compound, system, functional, remark, vertical level above valence band of Si (charge +1 to 0) [eV], relaxation energy after the vertical transition (charge +1 to 0) [eV], mass-weighted displacement ΔQ between the charge states (+1/0) [amu^½ Å]
SiO2 on Si(001) (model 3), "Si dangling bond (backed by three Si, a centre of the Pb family) near the interface, 0.9 Å into the Si from interface 1", HSE06, one site in one model; one charge is only metastable; this method failed its lab check, 0.28, 0.29, 2.4